Within r²SCAN+rVV10, the etch step (*Si)SiI3 + I(g) → *Si• + SiI4(g) (I• breaking the last Si-Si back bond; once the site has reacted with 2 HI) on Si(100)-(2×1) surface with every surface dimer terminated by one H per atom (periodic surface cell, 1.18 nm² in area) (remark: other bonds change too; without the halogen atom's spin-orbit coupling) is found to have a zero-point energy change upon adsorption prior to reaction of 0.01 eV and a ZPE correction to the reaction energy (separated reactants → separated products) of 0.00 eV.